Calculations on Rh with r2SCAN+rVV10 yield a density of states within about 0.4 eV of the Fermi level of 1.367 states/eV per atom.

Calculations on the neutral point defect V_Co in NiCoRuNb (Pmmm) (32-atom cell) with GGA-PBEsol yield a density of states within about 0.4 eV of the Fermi level of 0.934 states/eV per atom, a spin polarisation near the Fermi level of -8.09 %, a net spin moment of the cell of 4.951 μB and a largest spin moment on one atom of 0.670 μB.

With r2SCAN-L, we obtain for Al2NiRhLa (Cmme) a density of states within about 0.4 eV of the Fermi level of 0.642 states/eV per atom.

Calculations on the neutral point defect V_Ge (site 4 of 4) in IrRh3Ge4 (Pm) (32-atom cell) with r2SCAN+SOC yield a density of states within about 0.4 eV of the Fermi level of 0.485 states/eV per atom.

Calculations on Lu substituting for Sn in IrSn (P-3m1) (1 in 18) with r²SCAN yield a density of states within about 0.4 eV of the Fermi level of 0.397 states/eV per atom.

Calculations on the point defect Al_Si in Ga3Ba2Si (Fmmm) (1 in 4) with r2SCAN+SOC yield a density of states within about 0.4 eV of the Fermi level of 0.461 states/eV per atom.

Calculations on the point defect Mn_V in alpha-VSr2O4 (1 in 5) with GGA-PBEsol yield a density of states within about 0.4 eV of the Fermi level of 0.324 states/eV per atom, a spin polarisation near the Fermi level of 36.96 %, a net spin moment of the cell of 5.418 μB and a largest spin moment on one atom of 2.192 μB.

Calculations on the neutral point defect V_N (next to 4 Ga) in AlGa4N2As3 (R3m) (30-atom cell) with optB88-vdW yield a density of states within about 0.4 eV of the Fermi level of 0.193 states/eV per atom.

Calculations on Mn2SrBaO5 (P4/mmm) with GGA-PBEsol (remark: not the ground state) yield a density of states within about 0.4 eV of the Fermi level of 0.273 states/eV per atom, a spin polarisation near the Fermi level of 30.46 % and a largest spin moment on one atom of 3.190 μB.

Calculations on Sc6BSe5 (C2/m) with GGA-PBEsol yield a density of states within about 0.4 eV of the Fermi level of 0.421 states/eV per atom.

With HSEsol, we obtain for the point defect Nb_Ta in Ga3IrTa2 (P6_3/mmc) (1 in 12) a density of states within about 0.4 eV of the Fermi level of 0.389 states/eV per atom.

Calculations on In substituting for Sr in Sr2Cu3O5 (Cmmm) (1 in 8) with r²SCAN yield a density of states within about 0.4 eV of the Fermi level of 0.255 states/eV per atom.

Calculations on the neutral point defect Mo_Ti (site 2 of 2) in Al5MoTi2 (P4/mmm) (32-atom cell) with r2SCAN+SOC yield a density of states within about 0.4 eV of the Fermi level of 0.568 states/eV per atom.

With rev-vdW-DF2, we obtain for V3Se2 (I4/mmm) (remark: doubtful: it relaxed to a cell whose proportions differ from the given one's by over 8%) a density of states within about 0.4 eV of the Fermi level of 0.766 states/eV per atom.

With MS1, we obtain for In5GaN4As2 (Cm) a density of states within about 0.4 eV of the Fermi level of 0.068 states/eV per atom.

Calculations on the point defect Ga_B in W3B2 (P4/mbm) (1 in 12) with r²SCAN yield a density of states within about 0.4 eV of the Fermi level of 0.427 states/eV per atom.

With MS1, we obtain for the neutral point defect Pd_Mo (next to 1 Mo and 11 Pd) in Pd13Mo3 (Amm2) (32-atom cell) a density of states within about 0.4 eV of the Fermi level of 0.955 states/eV per atom.

Calculations on Pd6Se7Cl (Pm) (far pair) with HSE yield a density of states within about 0.4 eV of the Fermi level of 0.398 states/eV per atom.

With HISS, we obtain for Ti2Co3Ge (P63/mmc) a density of states within about 0.4 eV of the Fermi level of 0.538 states/eV per atom.

With vdW-DF2, we obtain for Mo substituting for Au in TiAu2 (I4/mmm) (1 in 18) a density of states within about 0.4 eV of the Fermi level of 0.666 states/eV per atom, a spin polarisation near the Fermi level of 9.44 %, a net spin moment of the cell of 1.614 μB and a largest spin moment on one atom of 0.501 μB.

With GGA-PBEsol, we obtain for the neutral point defect V_Rh in perovskite-type Rh3ScB (35-atom cell) a density of states within about 0.4 eV of the Fermi level of 0.496 states/eV per atom.

Calculations on the point defect Cd_Zn in Zn4PdHf (P6/mmm) (1 in 24) with r²SCAN yield a density of states within about 0.4 eV of the Fermi level of 0.316 states/eV per atom.

Calculations on AlNiCoTa (F-43m) with rMS-RPBEl yield a density of states within about 0.4 eV of the Fermi level of 0.866 states/eV per atom.

With GGA-PBEsol, we obtain for the neutral point defect O_i in NiCo5Se8 (I-4m2) (28-atom cell) a density of states within about 0.4 eV of the Fermi level of 0.593 states/eV per atom.

Calculations on the neutral point defect V_S (site 6 of 7) in Mo3ZrS7Te (P3m1) (36-atom cell) with vdW-DF2 yield a density of states within about 0.4 eV of the Fermi level of 0.298 states/eV per atom.

Calculations on AlNiCu2Te4 (I-42m) with r²SCAN yield a density of states within about 0.4 eV of the Fermi level of 0.674 states/eV per atom and an energy of mixing from Cu3AlTe4 and Ni3AlTe4 in the I-42m structure of 6.791 meV/atom.

Calculations on the neutral point defect V_O (3-fold site) in a sheet of AgSeO3 (20-atom cell) with TM yield a density of states within about 0.4 eV of the Fermi level of 0.349 states/eV per atom.

Calculations on beta-YbLaS3 with HSE yield a density of states within about 0.4 eV of the Fermi level of 0.519 states/eV per atom.

With OFR2, we obtain for AlInBSb3 (Imm2) a density of states within about 0.4 eV of the Fermi level of 0.097 states/eV per atom.

Calculations on Ta6Nb (R-3) with v2-sregTM yield a density of states within about 0.4 eV of the Fermi level of 1.348 states/eV per atom.

With SG4, we obtain for MoZr5Hf2C4N4 (Fmm2) (close pair) a density of states within about 0.4 eV of the Fermi level of 0.272 states/eV per atom.

Calculations on the point defect Cd_Mg in BiAuMgTe3 (P2_1/m) (1 in 4) with PBEsol+D3(BJ) yield a density of states within about 0.4 eV of the Fermi level of 0.234 states/eV per atom.